{"compound": "L10 FeNi", "space_group": "P4/mmm", "system": "-3% uniaxial strain along [110]", "method": "DFT (LDA)", "mean density of states in a window of roughly ±0.2 eV centred on E_F [states/eV per atom]": 0.819, "mean Fermi speed [10⁵ m/s]": 3.594, "degree of spin polarisation around E_F [%]": -4.54, "largest local spin magnetic moment μ_spin [μ_B]": 2.286, "ΔE vs. the undeformed cell [meV per atom]": 4.630, "longitudinal stress in uniaxial tension (+) or compression (−) [GPa]": -4.469, "experimental value": "unstrained Fe0.5Ni0.5 (alloy, Fm-3m): ordered moment 2.6 μB (for Fe, neutron diffraction and magnetometry)"}
{"compound": "Y5Bi3", "space_group": "P63/mcm", "method": "PET-OMAD-S (machine-learned potential)", "bulk modulus B [GPa]": 59}
{"compound": "Mo3ReS8", "space_group": "Pmm2", "system": "ε_biax = -1.6% in the (010) plane", "method": "r2SCAN+D3(BJ)", "calculated band gap [eV]": 0.00}
{"compound": "CsLiO", "space_group": "Cmcm", "method": "rSCAN", "remark": "doubtful: it includes the strain energy of another functional's geometry", "E_f [eV atom⁻¹]": -1.44}
{"compound": "CrSe", "space_group": "Fm-3m", "system": "3 GPa", "method": "DFT-r2SCAN", "magnetization M [μB/atom]": 2.00}
{"compound": "BNbC2", "space_group": "P3m1", "method": "DFT-PBE", "mean density of states in a window of roughly ±0.2 eV centred on E_F [states/eV per atom]": 0.481}
{"compound": "Sc2BC2", "space_group": "I4/mmm", "method": "DFT-PBE", "(ρλ)_c [10⁻¹⁶ Ω m²]": 10.33}
{"compound": "CaTi4P6O24", "space_group": "R-3", "system": "+0.75% uniaxial strain along [0001]", "method": "PET-OMAD-S (machine-learned potential)", "average volume per atom [Å3/atom]": 13.0}